r2SCAN gives an O atom (bonded to 1 In and 2 Ga; 2.94 Å from the defect) at an O vacancy holding two H (charge +2; as one H on metal and a hydroxyl; the missing O was bonded to 2 In and 2 Zn; nearest metals In at 1.9 Å, In at 2.1 Å, Zn at 2.4 Å, Zn at 3.1 Å and Ga at 3.6 Å) in InGaZnO4 in a low-density amorphous state at 5.53 g/cm³ (remark: not checked against measurements; a learned potential made the glass; without the cell's charged background, about 0.2 eV higher per unit of positive charge; with the core hole its sign may differ) an initial-state contribution to the O 1s binding energy shift from the average over O atoms in the defect-free film of 0.79 eV and an initial-state contribution to the O 1s binding energy shift, referenced to the same atom with no defect present of 0.27 eV.